{"formula": "orthorhombic PtSi", "sg": "Pnma", "case": "(010) surface, 5.5 Å film", "xc": "MACE-MPA-0 (machine-learned potential)", "E_surf [J/m2]": 1.41}
{"formula": "orthorhombic CoFe(100) surface", "sg": "Cmmm", "case": "thickness t = 4.2 Å", "xc": "DFT (PBEsol)", "E_surf [J/m2]": 2.96}
{"formula": "trigonal PtPdNi2Si2(11-20) surface", "sg": "P3m1", "case": "thickness t = 3.9 Å", "xc": "MACE-MPA-0 (machine-learned potential)", "E_surf [J/m2]": 1.30}
{"formula": "monoclinic GeSnO4(001) surface", "sg": "P21/c", "case": "thickness t = 5.1 Å", "xc": "revPBE", "remark": "doubtful: it includes the strain energy of another functional's geometry", "E_surf [J/m2]": 1.04}